Calculated properties

* a free-standing (011) film of 8 cation layers cut from monoclinic (P21/c) ZrO2, 1×2 cell, bare: LDA on r2SCAN+rVV10 geometries (remark: not checked against measurements) surface formation energy (mean of both faces) 1.69 J m-2, ΔE vs. bulk monoclinic (P21/c) 500.3 meV per cation, unsigned vacuum potential jump ΔV<sub>vac</sub> between opposite faces 0.00 eV
* free-standing (001) slab of tetragonal (P42/nmc) HfO<sub>2</sub> with 6 cation layers, indexed on a 3.6 × 3.6 × 5.2 Å cell, with 2 × (O added as a peroxide) on each face per 25 Å² cell: r2SCAN on r2SCAN+rVV10 geometries (remark: not checked against measurements; it may have no barrier to the lower form; only metastable) surface formation energy (mean of both faces, relative to the crystal and free O2 at 0 K) 2.00 J m-2, energy with respect to the bulk monoclinic (P21/c) phase and isolated O<sub>2</sub> at 0 K 677.7 meV per cation, E<sub>ads</sub> per O bound as peroxide (vs. bare film + O<sub>2</sub>, negative if favorable) 0.412 eV, unsigned vacuum potential jump ΔV<sub>vac</sub> between opposite faces 1.54 eV
* a free-standing (010) film of 6 cation layers cut from monoclinic (P21/c) Hf0.5Zr0.5O2, Hf and Zr in alternate planes, with 1 HCl taken up on each face per 27 Å² cell: r2SCAN+rVV10 (remark: not checked against measurements) surface formation energy (mean of both faces, relative to the crystal and free HCl at 0 K) 0.90 J m-2, energy with respect to the bulk monoclinic (P21/c) phase and isolated HCl at 0 K 247.2 meV per cation, binding energy per adsorbed HCl relative to the pristine film (negative for favorable binding) -1.315 eV